compound, space group, functional, formation enthalpy [eV atom⁻¹]
Au₂BeSiTe₄, I4̄2m, DFT-r2SCAN, -0.08